Computed values

crystal; symmetry; theory; result
CaIr2GaGe; No. 129; r²SCAN; "Ir 5d orbital occupancy per atom 8.2; barycentre of the filled part of the Ir 5d band referenced to the Fermi energy -2.88 eV; Ga 4s orbital occupancy per atom 1.2; barycentre of the filled part of the Ga 4s band referenced to the Fermi energy -7.04 eV; Ga 4p orbital occupancy per atom 2.2; barycentre of the filled part of the Ga 4p band referenced to the Fermi energy -3.89 eV"
BaCu3Zn2; No. 63; r²SCAN; "Ba 5p orbital occupancy per atom 6.0; barycentre of the filled part of the Ba 5p band referenced to the Fermi energy -13.82 eV; Cu 3d orbital occupancy per atom 9.8; barycentre of the filled part of the Cu 3d band referenced to the Fermi energy -3.06 eV; Zn 3d orbital occupancy per atom 10; barycentre of the filled part of the Zn 3d band referenced to the Fermi energy -7.48 eV"
Bi2SnF8; No. 12; r2SCAN shifted to the HSE06 gap; "n(0) 1.86; ε∞ 3.45; refractive index at 589 nm 1.89; optical anisotropy Δn in the long-wavelength limit 0.029; 589 nm birefringence 0.028; Abbe coefficient 33"
Sr2Cu4GaSn3; No. 115; r²SCAN; "mean Bader effective charge QB of Sr 1.38 e; mean Bader effective charge QB of Cu -0.42 e; mean Bader effective charge QB of Ga -0.14 e; mean Bader effective charge QB of Sn -0.31 e"
TaW4Mo5; No. 123; r²SCAN; V/N 15.9 Å3/atom
C12H10CuN6S2; No. 15; r2SCAN+rVV10; "mh* at 14° from [101] 0.89 m_0; mh* at 4° from [10−1] 5.7 m_0; hole effective mass along [010] 10 m_0"
C17H12FNO; P-1; r2SCAN+rVV10; "pressure coefficient of the band gap dE_g/dP -176 meV/GPa; calculated derivative of the band gap with respect to ln V 2.03 eV; calculated logarithmic volume derivative of the minimum direct bandgap 2.10 eV; bulk modulus 11.5 GPa"
K5Se3; I4/m; r2SCAN+rVV10; heat of formation -1.26 eV/atom
HfNi3Pt4; No. 139; r²SCAN; "Hf 5d orbital occupancy per atom 3.0; barycentre of the filled part of the Hf 5d band referenced to the Fermi energy -3.75 eV; Ni 3d orbital occupancy per atom 8.8; barycentre of the filled part of the Ni 3d band referenced to the Fermi energy -1.94 eV; Pt 5d orbital occupancy per atom 9.0; barycentre of the filled part of the Pt 5d band referenced to the Fermi energy -3.83 eV"
Ba2LaPdO6; No. 225; r²SCAN; "Ba 5p orbital occupancy per atom 5.9; barycentre of the filled part of the Ba 5p band referenced to the Fermi energy -11.14 eV; La 5d orbital occupancy per atom 1.5; barycentre of the filled part of the La 5d band referenced to the Fermi energy -2.48 eV; La 4f orbital occupancy per atom 0.3; barycentre of the filled part of the La 4f band referenced to the Fermi energy -1.39 eV"
Cu6InSn; No. 187; r²SCAN; "dNN(Cu–Cu) 2.56 Å; shortest Cu–In bond length 2.73 Å; shortest Cu–Sn bond length 2.73 Å"
CaPbSe2; No. 123; HSE; "calculated min. direct gap 1.02 eV; calculated Eg^SOC 0.23 eV; calculated spin-orbit-corrected direct band-gap energy 0.23 eV"
CaCuAl4; No. 63; r²SCAN; (ρλ)_max (worst transport axis) 28.5 ×10⁻¹⁶ Ω m²
Y2Cu3Zn5; P-4m2; r²SCAN; heat of formation -0.28 eV/atom
BaSrCa2In2; P-3m1; r²SCAN; "ħω_p (intraband, unscreened) 2.09 eV; minimum unscreened ħω_p over polarizations 1.99 eV; first (lowest) plasmon energy 9.72 eV; localized surface plasmon resonance quality factor −ε1/ε2 at 633 nm 0.40; solar absorptance of an opaque sample 48 %; fraction of daylight transmitted by a 10-nm-thick film 42 %"
Ba2AlSe4; No. 14; r2SCAN+rVV10; "Ba 5p orbital occupancy per atom 6.0; occupied Ba 5p band center relative to the valence band maximum -12.44 eV; Al 3p orbital occupancy per atom 1.7; Se 4p orbital occupancy per atom 5.0; occupied Se 4p band center relative to the valence band maximum -1.88 eV"